orthorhombic Fe2AlGe in Fmm2, orthorhombic | PET-OMat-S (machine-learned potential) | G_VRH 93.02 GPa | Hill Young's modulus E_H 237.2 GPa | largest normal-mode wavenumber at the simulation cell's Brillouin-zone center 365.8 1/cm | ΔE relative to the P4/mmm ordered structure (67% unlike pairs) -5.608 meV/atom | polycrystalline Poisson's ratio ν (Hill average) 0.275 | speed of sound (longitudinal, polycrystalline) 6.344 km s⁻¹